First-principles data

* gaseous OsO2Cl⁺, singlet, cation of: chlorodioxoosmium: ωB97X-D3(BJ) zero-point vibrational energy 0.208 eV
* beta-silicon nitride, N on the Si site, charge -2, spin 1/2, about C1 symmetry, nucleus: Si with 4 N at 1.72 to 1.78 Å, 2.6 Å from the atom with the most spin: HSE06 (remark: the isotropic part lacks core polarization) ²⁹Si HFC A_xx (principal value of smallest magnitude) 2.75 MHz, median-magnitude eigenvalue of A(²⁹Si) 4.43 MHz, silicon-29 hyperfine interaction along the principal axis of strongest coupling 5.65 MHz
* the reaction Ru(EtCp)(dmpd)(g) + 22/3 H2(g) → Ru(s) + 16/3 C2H4(g) + 10/3 CH4(g), dmpd: 2,4-dimethylpentadienyl: ωB97M-V with measured sublimation enthalpies (remark: this method missed its lab check) 298 K reaction enthalpy -1.56 eV
* NiAl (nickel monoaluminide) in Pm-3m, Al self-interstitial: PBEsol + defect scattering theory (remark: not checked against measurements; a host atom left its site as it relaxed; may depend on the cell's size) dilute-limit defect resistivity per at.% 11.0 μΩ cm per at.%
* methylated amorphous SiO2 (a model of SiOCH), with 2.8 Si-CH3 and 1.4 OH per nm², Si2Cl6 adsorbed, 1.45 nm² cell: ωB97M-V//r2SCAN+rVV10 (remark: not checked against measurements; one patch of a glass that a learned potential made; the slab may have a lower form) adsorption energy for molecular (undissociated) adsorption, negative if favourable -0.60 eV
* NH3* + Cl* → NH2* + HCl* on Ru/Si-terminated CsCl-type RuSi(110): r2SCAN+rVV10//rev-vdW-DF2 (remark: not checked against measurements) reaction energy with each species adsorbed separately 1.25 eV
* c-silicon, Zn on a lattice site complexed with In on a lattice site, charge 0, spin 1/2, about Cs symmetry: DD-PBE0 on HSE06 geometries (remark: the cell is far too small for this state) integrated spin density summed over all In sites 0.02 electrons, integrated spin density summed over all Si sites 0.91 electrons, integrated spin density summed over all Zn sites 0.07 electrons
* interstitial H near the interface of amorphous Al2O3 on β-Ga2O3(-201), 4.0 Å into the β-Ga2O3 from interface 2, bonded to 1 O at charge +1, bonded to 2 Ga at charge -1, Fermi level at the VBM of β-Ga2O3, against H2 molecules: HISS (remark: one site in one model; not checked against measurements) E^f (q = +1) -3.96 eV, E^f (q = -1) 6.18 eV
* SiCl2CH2CHCH2(a) → SiClCH2CHCH2(a) + Cl(a) on CoSi(100)-Co/Si: optB88-vdW//rev-vdW-DF2 (remark: the same calculation in rev-vdW-DF2 missed its lab check) forward barrier E_a,fwd, referenced to the adsorbed reactant 0.40 eV
* second transition state for hydrolysis of the Si–Ge bond in the SiGe cluster model SiH(OH)2-GeH3 in water, 3 further explicit waters, in pure water, associative path; at this point: Si-Ge breaks: ωB97M-V/SMD//B3LYP-D4 Wiberg bond index of the Si–Ge bond to the leaving group 0.22, net atomic charge of the silicon centre from intrinsic atomic orbitals 1.61 e, IAO partial charge of the leaving germanium atom -0.33 e
* gaseous InH(OiPr), name: hydrido(isopropoxo)indium: ωB97M-V//ωB97X-D3(BJ) contribution of indium 5p atomic orbitals to the molecular orbital holding the excess electron in the relaxed anion 42 %, contribution of indium 5s atomic orbitals to the molecular orbital holding the excess electron in the relaxed anion 30 %, contribution of hydrogen 1s atomic orbitals to the molecular orbital holding the excess electron in the relaxed anion 21 %, root-mean-square radius of the excess electron's orbital at the optimized anion geometry 2.1 angstrom
* wurtzite AlN with Be on 16.7% of the cation sites and Hf on 16.7% of the cation sites, stress-free, one quasi-random Al32Be8Hf8N48 cell, single domain: HSE06 (remark: the same calculation in r2SCAN+rVV10 missed its lab check) piezoelectric modulus d33 14.9 pm/V, piezoelectric modulus d31 -5.4 pm/V, piezoelectric modulus d15 -0.9 pm/V, effective piezoelectric coefficient d33,f of a clamped film along c 9.51 pm/V
* amorphous In-Ga-Zn-O (In:Ga:Zn = 4:2:3), O atom (of a hydroxyl; neighbours In at 2.20 Å (which has 5 O), In at 2.23 Å (6 O), Zn at 2.31 Å (3 O); H at 0.981 Å; 0.98 Å from the defect) at interstitial H (charge -1; as a hydroxyl; nearest metals Zn at 2.6 Å, In at 2.6 Å, In at 2.7 Å, Ga at 2.8 Å and Ga at 3.1 Å): r2SCAN (remark: such values missed their lab check; a learned potential made the glass; it may ionize in a larger cell; metals trap two of the electrons, and in HSE06 such forms are almost never as stable as charge +1) ¹⁷O C_Q -5.25 MHz, η_Q 0.42
* an isolated pair of neutral B and Ir atoms, lowest electronic state found, classical scattering by the repulsive part of the potential, Ir striking B at rest, by laboratory energy: scalar-relativistic r2SCAN (remark: not checked against measurements) S_n at 1878 eV 471 eV Å², S_n at 5634 eV 850 eV Å², S_n at 18781 eV 1380 eV Å², S_n at 56344 eV 1900 eV Å²
* otherwise clean Si0.5Ge0.5(001)-2×1, strained to the lattice of Si (−2.0%), reaction PH* → P* + H* (decomposition of an adsorbed fragment; the group's H moves to a surface Ge atom that is bonded to its site) bridging neighbouring atoms of two dimers in one row (Si and Si), 2.36 nm² cell: r2SCAN+rVV10 (remark: one random arrangement of the alloy; the reference surface relaxed to a lower form) ΔE_ZPE of activation -0.08 eV, zero-point vibrational energy (ZPVE) correction to the reaction energy -0.01 eV
* amorphous In-Ga-Zn-O (In:Ga:Zn = 1:1:4), Zn atom (bonded to 4 O at 1.93 to 2.07 Å), defect-free, quenched sample 4: r2SCAN (remark: such values missed their lab check; a learned potential made the glass) ⁶⁷Zn quadrupole coupling constant (C_Q) 22.5 MHz, η_Q 0.28